Calculated properties

crystal & system & theory & remark & bond length F-Al [Å] \\
\hline
AlN(0001), with three F for every four top Al atoms & surface F atom (bonded to Al; 0.1 Å below the adsorbate-free surface's top heavy atom; one of 6 alike) beside intact adsorbed acetylacetone (enol), coverage 1.00 per nm² & r2SCAN+rVV10 & the slab has an unscreened polarization field; a bond of the surface opens & 1.66 \\